Computed values

Crystal & Symmetry & System & Theory & Remark & Formation energy [eV] \\
\hline
Zr$_{4}$FeCo & I422, No. 97 & neutral antisite cobalt on the iron sublattice, relative to the pure elements, supercell of 24 atoms & BEEF-vdW & doubtful: it includes the strain energy of another functional's geometry & -0.33 \\